crystal	space group	system	method	result	observed
intermetallic TiAl	P-6m2, hexagonal	-2% biaxial strain in the (0001) plane	DFT-PBE	density of states within about 0.2 eV of the Fermi level 1.139 states/eV per atom; mean Fermi velocity 3.089 10⁵ m/s; energy relative to the unstrained cell 8.088 meV/atom; mean in-plane stress, positive in tension -4.335 GPa	-
Co	Fm-3m, cubic	-	DFT-r2SCAN	net moment 1.85 μB per atom	saturation moment per atom = 1.7 μB (close-packed cubic)